Within r2SCAN + spin-orbit coupling, AgAsS₃ (Pnma) is found to have a valence spin splitting of 0.00 meV, a valence spin splitting coefficient α of 0.00 eV Å, a conduction spin splitting of 0.00 meV and a conduction spin splitting coefficient α of 0.00 eV Å.
Within r2SCAN + spin-orbit coupling, InNaBr₃ (R3) is found to have a valence spin splitting of 8 meV, a conduction spin splitting of 0.00 meV and a conduction spin splitting coefficient α of 0.07 eV Å.
Within r2SCAN + spin-orbit coupling, C₁₂H₁₆K₂N₁₂O₁₆Zn (C2/m) is found to have a valence spin splitting of 0.00 meV, a valence spin splitting coefficient α of 0.00 eV Å, a conduction spin splitting of 0.00 meV and a conduction spin splitting coefficient α of 0.00 eV Å.
Within r2SCAN + spin-orbit coupling, Mg₂CsP₃O₁₀ (Pbcn) is found to have a valence spin splitting of 0.00 meV, a valence spin splitting coefficient α of 0.00 eV Å, a conduction spin splitting of 0.00 meV and a conduction spin splitting coefficient α of 0.00 eV Å.
Within r2SCAN + spin-orbit coupling, Cu₅YS₄ (Immm) is found to have a valence spin splitting of 0.00 meV, a valence spin splitting coefficient α of 0.00 eV Å, a conduction spin splitting of 0.00 meV and a conduction spin splitting coefficient α of 0.00 eV Å.
ScIn(AsO4)2 (I-4m2) was studied in r2SCAN + spin-orbit coupling, where its valence spin splitting equals 0.00 meV and its conduction spin splitting equals 0.00 meV.
Within r2SCAN + spin-orbit coupling, UScBiO₆ (P3̄1c) is found to have a valence spin splitting of 0.00 meV, a valence spin splitting coefficient α of 0.00 eV Å, a conduction spin splitting of 0.00 meV and a conduction spin splitting coefficient α of 0.00 eV Å.
Within r2SCAN + spin-orbit coupling, MgBiNaS₃ (P2₁/m) is found to have a valence spin splitting of 0.00 meV, a valence spin splitting coefficient α of 0.00 eV Å, a conduction spin splitting of 0.00 meV and a conduction spin splitting coefficient α of 0.00 eV Å.
Within r2SCAN + spin-orbit coupling, TlRa2BiO6 (I4/m) is found to have a valence spin splitting of 0.00 meV, a valence spin splitting coefficient α of 0.00 eV Å, a conduction spin splitting of 0.00 meV and a conduction spin splitting coefficient α of 0.00 eV Å.
AlBi₃S₆ (Cmc2₁) was studied in r2SCAN + spin-orbit coupling, where its valence spin splitting equals 17 meV, its valence spin splitting coefficient α equals 0.21 eV Å and its conduction spin splitting equals 610 meV.
Within r2SCAN + spin-orbit coupling, SrB₂H₈ (Pbcn) is found to have a valence spin splitting of 0.00 meV, a valence spin splitting coefficient α of 0.00 eV Å, a conduction spin splitting of 0.00 meV and a conduction spin splitting coefficient α of 0.00 eV Å.
NaGaTeS (I212121) was studied in r2SCAN + spin-orbit coupling, where its valence spin splitting equals 12 meV, its valence spin splitting coefficient α equals 0.24 eV Å and its conduction spin splitting equals 0.00 meV.
CdBiBr (Cm) was studied in r2SCAN + spin-orbit coupling, where its valence spin splitting equals 33 meV and its conduction spin splitting equals 370 meV.
Within r2SCAN + spin-orbit coupling, Ge3P4 (P-43m) is found to have a valence spin splitting of 4 meV and a conduction spin splitting of 0.00 meV.
Within r2SCAN + spin-orbit coupling, Ca₃ZnSe₄O₁₂ (I4₁/a) is found to have a valence spin splitting of 0.00 meV, a valence spin splitting coefficient α of 0.00 eV Å, a conduction spin splitting of 0.00 meV and a conduction spin splitting coefficient α of 0.00 eV Å.
Within r2SCAN + spin-orbit coupling, CsSeCN (Pnma) is found to have a valence spin splitting of 0.00 meV, a valence spin splitting coefficient α of 0.00 eV Å, a conduction spin splitting of 0.00 meV and a conduction spin splitting coefficient α of 0.00 eV Å.
Within r2SCAN + spin-orbit coupling, Rb₃NbO₈ (I4̄2m) is found to have a valence spin splitting of 0.00 meV and a conduction spin splitting of 0.00 meV.
Mg₂I₃Br (C2/m) was studied in r2SCAN + spin-orbit coupling, where its valence spin splitting equals 0.00 meV, its valence spin splitting coefficient α equals 0.00 eV Å, its conduction spin splitting equals 0.00 meV and its conduction spin splitting coefficient α equals 0.00 eV Å.
Bi₂Cs₄O₅ (Cm) was studied in r2SCAN + spin-orbit coupling, where its valence spin splitting equals 7 meV, its conduction spin splitting equals 94 meV and its conduction spin splitting coefficient α equals 0.42 eV Å.
Ag2TeSeS2 (Cc) was studied in r2SCAN + spin-orbit coupling, where its valence spin splitting equals 16 meV, its valence spin splitting coefficient α equals 0.13 eV Å, its conduction spin splitting equals 41 meV and its conduction spin splitting coefficient α equals 0.27 eV Å.
AgSnF5 (C2/c) was studied in r2SCAN + spin-orbit coupling, where its valence spin splitting equals 0.00 meV, its valence spin splitting coefficient α equals 0.00 eV Å, its conduction spin splitting equals 0.00 meV and its conduction spin splitting coefficient α equals 0.00 eV Å.
Within r2SCAN + spin-orbit coupling, GaInF₄ (Cmcm) is found to have a valence spin splitting of 0.00 meV, a valence spin splitting coefficient α of 0.00 eV Å, a conduction spin splitting of 0.00 meV and a conduction spin splitting coefficient α of 0.00 eV Å.
TlKSiS₃ (C2/m) was studied in r2SCAN + spin-orbit coupling, where its valence spin splitting equals 0.00 meV, its valence spin splitting coefficient α equals 0.00 eV Å, its conduction spin splitting equals 0.00 meV and its conduction spin splitting coefficient α equals 0.00 eV Å.
LiCs₃F₄ (C2/m) was studied in r2SCAN + spin-orbit coupling, where its valence spin splitting equals 0.00 meV, its valence spin splitting coefficient α equals 0.00 eV Å, its conduction spin splitting equals 0.00 meV and its conduction spin splitting coefficient α equals 0.00 eV Å.